Simulation summary

Within r²SCAN-L, HfTaGe [I4/mmm] is found to have a calculated band gap Eg of 0.0 eV.
Within DFT-PBEsol, Be4OsGe [F-43m] is found to have a calculated band gap Eg of 0.0 eV.
MoWTiHf2N5 [Imm2] was studied in BEEF-vdW, where its calculated band gap Eg equals 0.0 eV.
Within DFT-r2SCAN, C18H16Cl2N4Pd [P-1] is found to have a calculated band gap Eg of 2.7 eV.
Within DFT-PBEsol, Co3Ge2S2 [R-3m] (shear strain of +4.5% between the [0001] and [1-100] directions) is found to have a calculated band gap Eg of 0.0 eV.
Within DFT-HSE06, Ru2FeAl [Fm-3m] (remark: not the ground state) is found to have a calculated band gap Eg of 0.0 eV.
WZn7 [Fm-3m] was studied in DFT-PBEsol, where its calculated band gap Eg equals 0.0 eV.
Within rev-vdW-DF2, ordered WSe0.5Te1.5 [Pm] (biaxially strained by +2.25% in the (001) plane) is found to have a calculated band gap Eg of 0.0 eV.
AgHgF3 [Pm-3m] was studied in DFT-HSE06 (remark: doubtful), where its calculated band gap Eg equals 1.1 eV.
Pb7Bi2 [P-31m] (biaxially strained by -0.8% in the (0001) plane) was studied in optB88-vdW, where its calculated band gap Eg equals 0.0 eV.
Pt2Ge2TeSe [P21] (ε_[010] = +2%, uniaxial) was studied in evGW0@r²SCAN, where its calculated band gap Eg equals 0.7 eV.
CuBSSe [Cc] (under 4 GPa pressure) was studied in M05-2X, where its calculated band gap Eg equals 4.7 eV.
Experimentally, ZnSe (F-43m) has a band gap of 2.7 eV (bulk). zinc monoselenide [P-3m1] was studied in TASK, where its calculated band gap Eg equals 2.8 eV.
Pd5Bi [Cmme] was studied in DFT-HSE06, where its calculated band gap Eg equals 0.0 eV.
Co2SSe2 [R-3m] was studied in DFT-HSE06, where its calculated band gap Eg equals 0.0 eV.
Al4As3Sb [R3m] (-1% uniaxial strain along [0001]) was studied in DFT (LDA), where its calculated band gap Eg equals 0.7 eV.
C4H3N3 [Pc] (under 1.5 GPa pressure) was studied in r²SCAN+D3(BJ), where its calculated band gap Eg equals 4.5 eV.
Within DFT-r2SCAN, ordered HfSe0.5S0.5 [P-3m1] is found to have a calculated band gap Eg of 0.0 eV.
Within HSE06+D3, carbon ditelluride [P42/mnm] is found to have a calculated band gap Eg of 1.7 eV.
Within GW (G0W0@PBEsol), SrCaPb2Te4 [Imma] (62% unlike-species pairs, Imma ordering) is found to have a calculated band gap Eg of 1.6 eV.
Sr2Fe2BiAsN [Cm] was studied in DFT-PBEsol, where its calculated band gap Eg equals 0.0 eV.
Within BEEF-vdW, Ti6PdSn [P3] is found to have a calculated band gap Eg of 0.0 eV.
LaLi3Al2 [P6/mmm] (ε_[11-20] = +0.5%, uniaxial) was studied in sX-LDA, where its calculated band gap Eg equals 0.0 eV.
Within DFT (LDA), CuPdCo2O4 [P2/m] is found to have a calculated band gap Eg of 0.0 eV.